Simulation summary

Q: What does B3LYP-D4/C-PCM with no outer waters give for [Ru(C5H10NO2S)(H2O)3]2+ (solvent: water) (octahedral, doublet, ligand bound by 1 amine N, 1 carboxyl O and 1 thioether S; ligand, in any protonation state: L-methioninate)?
A: The bond length from Ru to the ligand's carboxyl O is 1.974 Å, the bond length from Ru to the ligand's amine N is 2.074 Å, the bond length from Ru to the ligand's thioether S is 2.332 Å, the shortest bond length from Ru to water is 2.076 Å and the longest bond length from Ru to water is 2.144 Å.

Task: estimate the B3LYP-D4/C-PCM with no outer waters result for the [Ru(C4H5O4)(OH)(H2O)4]⁺ cation in water (octahedral, doublet, ligand bound by 1 carboxyl O, protonated at carboxyl O; ligand, in any protonation state: succinate).
Answer: bond length from Ru to the ligand's carboxyl O 2.048 Å, bond length from Ru to hydroxide 1.924 Å, shortest bond length from Ru to water 2.057 Å and longest bond length from Ru to water 2.133 Å